With r2SCAN shifted to the HSE06 gap, we obtain for Ba2BiOsO6 in R-3 a refractive index at long wavelengths of 2.41, an electronic permittivity of 5.80, a refractive index at 589 nm of 2.60, a birefringence at long wavelengths of 0.031, a birefringence at 589 nm of 0.065 and an onset of direct absorption at 1 per μm of 2.48 eV. With r2SCAN shifted to the HSE06 gap, we obtain for BaIn2Si3O10 in P21/m a refractive index at long wavelengths of 1.74, an electronic permittivity of 3.02, a refractive index at 589 nm of 1.76, a birefringence at long wavelengths of 0.008, a birefringence at 589 nm of 0.009 and a Abbe number of 56. With r2SCAN shifted to the HSE06 gap, we obtain for Pr2Mn3Sb4S12 in P-1 a refractive index at long wavelengths of 3.00, an electronic permittivity of 9.00, a refractive index at 589 nm of 3.48, a birefringence at long wavelengths of 0.270, a birefringence at 589 nm of 0.434 and an onset of direct absorption at 1 per μm of 2.15 eV. Calculations on K3Sr(CO3)(PO4) in P2_1/m with r2SCAN shifted to the HSE06 gap yield a refractive index at long wavelengths of 1.54, an electronic permittivity of 2.38, a refractive index at 589 nm of 1.56, a birefringence at long wavelengths of 0.059, a birefringence at 589 nm of 0.062 and a Abbe number of 71. Calculations on AuScSnS3 in Cmcm with r2SCAN shifted to the HSE06 gap yield a refractive index at long wavelengths of 3.29, an electronic permittivity of 10.8, a refractive index at 589 nm of 4.56, a birefringence at long wavelengths of 0.252, a birefringence at 589 nm of 1.503 and an onset of direct absorption at 1 per μm of 1.74 eV. With r2SCAN+rVV10 shifted to the HSE06 gap, we obtain for Sn(SH)I in C2/m a refractive index at long wavelengths of 2.63, an electronic permittivity of 6.91, a refractive index at 589 nm of 2.93, a birefringence at long wavelengths of 0.195, a birefringence at 589 nm of 0.316 and an onset of direct absorption at 1 per μm of 2.33 eV. With r2SCAN shifted to the HSE06 gap, we obtain for NaLi3Ti2O6 in C2/m a refractive index at long wavelengths of 2.02, an electronic permittivity of 4.08, a refractive index at 589 nm of 2.07, a birefringence at long wavelengths of 0.128, a birefringence at 589 nm of 0.145 and a Abbe number of 27. Calculations on Tl2Ge3Br8 in C2/m with r2SCAN+rVV10 shifted to the HSE06 gap yield a refractive index at long wavelengths of 2.29, an electronic permittivity of 5.23, a refractive index at 589 nm of 2.44, a birefringence at long wavelengths of 0.110, a birefringence at 589 nm of 0.152 and a Abbe number of 11. Calculations on RbNaBr2 in R-3m with r2SCAN+rVV10 shifted to the HSE06 gap yield a refractive index at long wavelengths of 1.65, an electronic permittivity of 2.73, a refractive index at 589 nm of 1.68, a birefringence at long wavelengths of 0.007, a birefringence at 589 nm of 0.008 and a Abbe number of 37. Calculations on RbK2Au3Sb2 in R-3m with r2SCAN+rVV10 shifted to the HSE06 gap yield a refractive index at long wavelengths of 3.15, an electronic permittivity of 9.95, a refractive index at 589 nm of 4.53, a birefringence at long wavelengths of 0.013, a birefringence at 589 nm of 0.031 and an onset of direct absorption at 1 per μm of 1.50 eV. Calculations on RaTcH9 in P63/mmc with r2SCAN shifted to the HSE06 gap yield a refractive index at long wavelengths of 1.92, an electronic permittivity of 3.68, a refractive index at 589 nm of 1.96, a birefringence at long wavelengths of 0.051, a birefringence at 589 nm of 0.058 and a Abbe number of 31. Calculations on FrHgCmSe3 in Cmcm with r2SCAN+rVV10 shifted to the HSE06 gap yield a refractive index at long wavelengths of 2.47, an electronic permittivity of 6.09, a refractive index at 589 nm of 2.71, a birefringence at long wavelengths of 0.196, a birefringence at 589 nm of 0.279 and an onset of direct absorption at 1 per μm of 2.30 eV. With r2SCAN shifted to the HSE06 gap, we obtain for RbNaNpF6 in P-31c a refractive index at long wavelengths of 1.40, an electronic permittivity of 1.96, a refractive index at 589 nm of 1.41, a birefringence at long wavelengths of 0.017, a birefringence at 589 nm of 0.018 and a Abbe number of 79. Calculations on NaRhF6 in C2/m with r2SCAN shifted to the HSE06 gap yield a refractive index at long wavelengths of 1.70, an electronic permittivity of 2.90, a refractive index at 589 nm of 2.02, a birefringence at long wavelengths of 0.035, a birefringence at 589 nm of 0.917 and an onset of direct absorption at 1 per μm of 1.95 eV. With r2SCAN+U shifted to the HSE06 gap, we obtain for NaPbFeO4 in Pmc2_1 a refractive index at long wavelengths of 2.23, an electronic permittivity of 4.96, a refractive index at 589 nm of 2.38, a birefringence at long wavelengths of 0.055, a birefringence at 589 nm of 0.063 and an onset of direct absorption at 1 per μm of 2.79 eV. Calculations on Ba2ScCl7 in P2_1 with r2SCAN+rVV10 shifted to the HSE06 gap yield a refractive index at long wavelengths of 1.79, an electronic permittivity of 3.22, a refractive index at 589 nm of 1.82, a birefringence at long wavelengths of 0.023, a birefringence at 589 nm of 0.025 and a Abbe number of 38. With r2SCAN+rVV10 shifted to the HSE06 gap, we obtain for C13H13NO3S in P21 a refractive index at long wavelengths of 1.75, an electronic permittivity of 3.05, a refractive index at 589 nm of 1.79, a birefringence at long wavelengths of 0.069, a birefringence at 589 nm of 0.078 and a Abbe number of 25. With r2SCAN shifted to the HSE06 gap, we obtain for Na4BeF6 in Cc a refractive index at long wavelengths of 1.29, an electronic permittivity of 1.67, a refractive index at 589 nm of 1.30, a birefringence at long wavelengths of 0.002, a birefringence at 589 nm of 0.002 and a Abbe number of 100. Calculations on Li2TlHgF8 in I-4m2 with r2SCAN shifted to the HSE06 gap yield a refractive index at long wavelengths of 1.88, an electronic permittivity of 3.54, a refractive index at 589 nm of 1.75, a birefringence at long wavelengths of 0.473, a birefringence at 589 nm of 0.155 and an onset of direct absorption at 1 per μm of 1.87 eV. Calculations on Rb3PaS4 in Cmmm with r2SCAN+rVV10 shifted to the HSE06 gap yield a refractive index at long wavelengths of 2.06, an electronic permittivity of 4.26, a refractive index at 589 nm of 2.18, a birefringence at long wavelengths of 0.190, a birefringence at 589 nm of 0.234 and a Abbe number of 11. Calculations on Ca2TeO5 in C2/c with r2SCAN shifted to the HSE06 gap yield a refractive index at long wavelengths of 1.86, an electronic permittivity of 3.47, a refractive index at 589 nm of 1.89, a birefringence at long wavelengths of 0.032, a birefringence at 589 nm of 0.031 and a Abbe number of 41. With r2SCAN+U shifted to the HSE06 gap, we obtain for CaTi2O(PO4)2 in Pnma a refractive index at long wavelengths of 1.76, an electronic permittivity of 3.10, a refractive index at 589 nm of 1.80, a birefringence at long wavelengths of 0.031, a birefringence at 589 nm of 0.025 and an onset of direct absorption at 1 per μm of 2.57 eV. With r2SCAN shifted to the HSE06 gap, we obtain for CdBe2F6 in C2/c a refractive index at long wavelengths of 1.39, an electronic permittivity of 1.94, a refractive index at 589 nm of 1.40, a birefringence at long wavelengths of 0.010, a birefringence at 589 nm of 0.011 and a Abbe number of 100. Calculations on Li2CdGeCl6 in R3 with r2SCAN shifted to the HSE06 gap yield a refractive index at long wavelengths of 1.95, an electronic permittivity of 3.79, a refractive index at 589 nm of 2.01, a birefringence at long wavelengths of 0.010, a birefringence at 589 nm of 0.010 and a Abbe number of 22. With r2SCAN shifted to the HSE06 gap, we obtain for ScCm(BO3)2 in R-3 a refractive index at long wavelengths of 1.82, an electronic permittivity of 3.33, a refractive index at 589 nm of 1.85, a birefringence at long wavelengths of 0.057, a birefringence at 589 nm of 0.059 and a Abbe number of 54. With r2SCAN shifted to the HSE06 gap, we obtain for SrCa2TeO6 in P21/c a refractive index at long wavelengths of 1.81, an electronic permittivity of 3.28, a refractive index at 589 nm of 1.83, a birefringence at long wavelengths of 0.022, a birefringence at 589 nm of 0.023 and a Abbe number of 49. With r2SCAN+rVV10 shifted to the HSE06 gap, we obtain for BaAg2SnSe2S2 in C2 a refractive index at long wavelengths of 2.56, an electronic permittivity of 6.56, a refractive index at 589 nm of 2.82, a birefringence at long wavelengths of 0.180, a birefringence at 589 nm of 0.270 and an onset of direct absorption at 1 per μm of 2.34 eV. With r2SCAN shifted to the HSE06 gap, we obtain for LaHgO2Cl in P2_1/m a refractive index at long wavelengths of 2.02, an electronic permittivity of 4.08, a refractive index at 589 nm of 2.07, a birefringence at long wavelengths of 0.143, a birefringence at 589 nm of 0.157 and a Abbe number of 31. With r2SCAN shifted to the HSE06 gap + SOC, we obtain for CdBeTe2 in Pna2_1 a refractive index at long wavelengths of 2.66, an electronic permittivity of 7.08, a refractive index at 589 nm of 2.89, a birefringence at long wavelengths of 0.054, a birefringence at 589 nm of 0.078 and an onset of direct absorption at 1 per μm of 2.67 eV. With r2SCAN+U shifted to the HSE06 gap, we obtain for Mn3Fe2Ge3O12 garnet a refractive index at long wavelengths of 1.99, an electronic permittivity of 3.95, a refractive index at 589 nm of 2.05, a Abbe number of 19, an onset of direct absorption at 1 per μm of 3.40 eV and a theoretical onset above band gap of 0.15 eV. Measurements on it find a refractive index of 2.044 (at 589 nm). Calculations on Ca5Te3O14 in Cmce with r2SCAN shifted to the HSE06 gap yield a refractive index at long wavelengths of 1.85, an electronic permittivity of 3.43, a refractive index at 589 nm of 1.88, a birefringence at long wavelengths of 0.006, a birefringence at 589 nm of 0.004 and a Abbe number of 40. With r2SCAN shifted to the HSE06 gap, we obtain for CaMnOSe in Pnma a refractive index at long wavelengths of 2.22, an electronic permittivity of 4.92, a refractive index at 589 nm of 2.34, a birefringence at long wavelengths of 0.101, a birefringence at 589 nm of 0.142 and a Abbe number of 13.